{"formula": "InS", "case": "sheet", "xc": "optB88-vdW", "E_vac − E_CBM [eV]": 5.09}